Computed values

Task: estimate the r²SCAN result for La2SiO7C (P-1).
Answer: phonon contribution to the Helmholtz free energy (T = 50 K) 87 meV/atom, phonon contribution to the Helmholtz free energy (T = 100 K) 86 meV/atom, phonon contribution to the Helmholtz free energy (T = 200 K) 76 meV/atom, phonon contribution to the Helmholtz free energy (T = 298 K) 60 meV/atom, phonon contribution to the Helmholtz free energy (T = 600 K) -21 meV/atom and phonon contribution to the Helmholtz free energy (T = 1000 K) -181 meV/atom

Q: What does r²SCAN give for Ga2AuAgO4 (P-6m2)?
A: The phonon contribution to the Helmholtz free energy (T = 50 K) is 60 meV/atom, the phonon contribution to the Helmholtz free energy (T = 100 K) is 57 meV/atom, the phonon contribution to the Helmholtz free energy (T = 200 K) is 46 meV/atom, the phonon contribution to the Helmholtz free energy (T = 298 K) is 27 meV/atom, the phonon contribution to the Helmholtz free energy (T = 600 K) is -69 meV/atom and the phonon contribution to the Helmholtz free energy (T = 1000 K) is -253 meV/atom.

Task: estimate the r²SCAN result for Sc2Se2S (C2/m).
Answer: phonon contribution to the Helmholtz free energy (T = 50 K) 34 meV/atom, phonon contribution to the Helmholtz free energy (T = 100 K) 31 meV/atom, phonon contribution to the Helmholtz free energy (T = 200 K) 14 meV/atom, phonon contribution to the Helmholtz free energy (T = 298 K) -13 meV/atom, phonon contribution to the Helmholtz free energy (T = 600 K) -139 meV/atom and phonon contribution to the Helmholtz free energy (T = 1000 K) -365 meV/atom

Task: estimate the r²SCAN result for RuMgCa2O6 (P2_1/c).
Answer: phonon contribution to the Helmholtz free energy (T = 50 K) 64 meV/atom, phonon contribution to the Helmholtz free energy (T = 100 K) 63 meV/atom, phonon contribution to the Helmholtz free energy (T = 200 K) 55 meV/atom, phonon contribution to the Helmholtz free energy (T = 298 K) 40 meV/atom, phonon contribution to the Helmholtz free energy (T = 600 K) -44 meV/atom and phonon contribution to the Helmholtz free energy (T = 1000 K) -211 meV/atom

Q: What does r²SCAN give for AlRhZrMg (F-43m)?
A: The phonon contribution to the Helmholtz free energy (T = 50 K) is 40 meV/atom, the phonon contribution to the Helmholtz free energy (T = 100 K) is 37 meV/atom, the phonon contribution to the Helmholtz free energy (T = 200 K) is 23 meV/atom, the phonon contribution to the Helmholtz free energy (T = 298 K) is -1 meV/atom, the phonon contribution to the Helmholtz free energy (T = 600 K) is -117 meV/atom and the phonon contribution to the Helmholtz free energy (T = 1000 K) is -330 meV/atom.

Task: estimate the r2SCAN+rVV10 result for LaRhTe (F-43m).
Answer: phonon contribution to the Helmholtz free energy (T = 50 K) 19 meV/atom, phonon contribution to the Helmholtz free energy (T = 100 K) 12 meV/atom, phonon contribution to the Helmholtz free energy (T = 200 K) -16 meV/atom, phonon contribution to the Helmholtz free energy (T = 298 K) -56 meV/atom, phonon contribution to the Helmholtz free energy (T = 600 K) -223 meV/atom and phonon contribution to the Helmholtz free energy (T = 1000 K) -505 meV/atom

Task: estimate the r²SCAN result for ordered Na0.5Li0.5NbSe2 (P-3m1).
Answer: phonon contribution to the Helmholtz free energy (T = 50 K) 36 meV/atom, phonon contribution to the Helmholtz free energy (T = 100 K) 33 meV/atom, phonon contribution to the Helmholtz free energy (T = 200 K) 18 meV/atom, phonon contribution to the Helmholtz free energy (T = 298 K) -8 meV/atom, phonon contribution to the Helmholtz free energy (T = 600 K) -130 meV/atom and phonon contribution to the Helmholtz free energy (T = 1000 K) -350 meV/atom

Q: What does r²SCAN give for HfZrRh2Sb2 (R3m)?
A: The phonon contribution to the Helmholtz free energy (T = 50 K) is 29 meV/atom, the phonon contribution to the Helmholtz free energy (T = 100 K) is 26 meV/atom, the phonon contribution to the Helmholtz free energy (T = 200 K) is 7 meV/atom, the phonon contribution to the Helmholtz free energy (T = 298 K) is -23 meV/atom, the phonon contribution to the Helmholtz free energy (T = 600 K) is -157 meV/atom and the phonon contribution to the Helmholtz free energy (T = 1000 K) is -395 meV/atom.